Compound & Case & Method & Remark & Thermochemical threshold energy at 0 K [eV] \\
\hline
the gas-phase dissociative ionization e⁻ + POBr3 → POBr2⁺ + Br + 2 e⁻ & - & CCSD(T)//ωB97X-D3(BJ) & not checked against measurements & 11.37 \\
the gas-phase dissociative electron attachment e⁻ + ScH2(OH) → ScH(OH)⁻ + H & - & PBE0-D3(BJ)//ωB97X-D3(BJ) & not checked against measurements & 2.27 \\
gas-phase dissociative ionization e⁻ + PtMe3 → PtMe2⁺ + CH3 + 2 e⁻ & - & ωB97M-V//ωB97X-D3(BJ) & not checked against measurements & 9.60 \\
gas-phase dissociative ionization e⁻ + SnMe2Br → SnMe2⁺ + Br + 2 e⁻ & - & r2SCAN-D4//ωB97X-D3(BJ) & not checked against measurements & 10.23 \\
gas-phase DEA reaction TeH(SH) + e⁻ → Te(SH)⁻ + H & - & r2SCAN-D4//ωB97X-D3(BJ) & not checked against measurements & 0.57 \\
gas-phase dissociative electron attachment e⁻ + SiCp → Si⁻ + Cp & - & PBE0-D3(BJ)//ωB97X-D3(BJ) & not checked against measurements & 1.71 \\
gas-phase dissociative electron attachment e⁻ + dmae → (CH3)2NCH2CH2 + O⁻ & parent molecule: 2-dimethylaminoethoxyl radical & ωB97M-V//ωB97X-D3(BJ) & not checked against measurements & 2.58 \\
the gas-phase dissociative electron attachment e⁻ + PtBr → Pt + Br⁻ & - & r2SCAN-D4//ωB97X-D3(BJ) & not checked against measurements; a ground state's spin is unsure & -0.34 \\
electron-impact ion-pair formation from gas-phase SiClBr$_{2}$ giving SiClBr⁺ and Br⁻ & - & ωB97M-V//ωB97X-D3(BJ) & not checked against measurements & 8.18 \\
gas-phase DEA reaction CuHF + e⁻ → CuF⁻ + H & - & ωB97M-V//ωB97X-D3(BJ) & not checked against measurements & 0.70 \\
electron-impact ion-pair formation from gas-phase PtBr$_{3}$ giving PtBr$_{2}$⁺ and Br⁻ & - & B2GP-PLYP-D3(BJ)//ωB97X-D3(BJ) & not checked against measurements; a ground state's spin is unsure & 8.37 \\
OH⁻ formation from IrF$_{2}$(OH) by gas-phase DEA with loss of neutral IrF$_{2}$ & - & r2SCAN-D4//ωB97X-D3(BJ) & not checked against measurements & 1.46 \\
the gas-phase dissociative electron attachment e⁻ + Sn(OtBu) → Sn + OtBu⁻ & - & PBE0-D3(BJ)//ωB97X-D3(BJ) & not checked against measurements; an atom's spin-orbit lowering may be too small & 1.46 \\
gas-phase dissociative ionization e⁻ + RuMe4 → RuMe3 + CH3⁺ + 2 e⁻ & - & ωB97M-V//ωB97X-D3(BJ) & not checked against measurements & 12.29 \\
electron-induced cleavage of a free RhH(PF$_{3}$) molecule into neutral RhH, the PF$_{3}$⁺ fragment ion and 2 outgoing electrons & - & ωB97M-V//ωB97X-D3(BJ) & not checked against measurements & 13.31 \\
gas-phase EI fragmentation BrF$_{3}$ + e⁻ → [BrF$_{2}$]⁺ + F + 2e⁻ & - & CCSD(T)//ωB97X-D3(BJ) & not checked against measurements & 12.81 \\
the gas-phase dissociative ionization e⁻ + Cu(acac)(CO) → Cu(CO) + acac⁺ (rearranged) + 2 e⁻ & acac: acetylacetonato & r2SCAN-D4//ωB97X-D3(BJ) & not checked against measurements & 13.02 \\
the gas-phase dissociative electron attachment e⁻ + Mo(allyl)3 → Mo(allyl)2 + allyl⁻ & - & ωB97M-V//ωB97X-D3(BJ) & not checked against measurements; a ground state's spin is unsure & 2.21 \\
the gas-phase dissociative ionization e⁻ + CHCl → CCl⁺ + H + 2 e⁻ & - & CCSD(T)//ωB97X-D3(BJ) & a ground state's spin is unsure; spin-contaminated & 12.08 \\
gas-phase dissociative ionization e⁻ + AlH2(OtBu) → AlH2⁺ + OtBu + 2 e⁻ & - & PBE0-D3(BJ)//ωB97X-D3(BJ) & not checked against measurements & 11.95 \\
gas-phase ion-pair formation e⁻ + Pt(CO)2(CNMe) → Pt(CO)(CNMe)⁻ + CO⁺ + e⁻ & CNMe: methyl isocyanide & r2SCAN-D4//ωB97X-D3(BJ) & not checked against measurements & 14.10 \\
gas-phase dissociative electron attachment e⁻ + ZnH(hmds) → ZnH + hmds⁻ & hmds: bis(trimethylsilyl)amido & B2GP-PLYP-D3(BJ)//ωB97X-D3(BJ) & not checked against measurements & 1.54 \\
gas-phase ion-pair formation e⁻ + BMe2(OCH2CF3) → BMe2⁺ + OCH2CF3⁻ + e⁻ & - & B2GP-PLYP-D3(BJ)//ωB97X-D3(BJ) & not checked against measurements & 9.39 \\
gas-phase dissociative ionization e⁻ + Ru(EtCp)Et(CO)2 → RuEt(CO)2 + EtCp⁺ + 2 e⁻ & - & B2GP-PLYP-D3(BJ)//ωB97X-D3(BJ) & not checked against measurements; a ground state's spin is unsure & 11.97 \\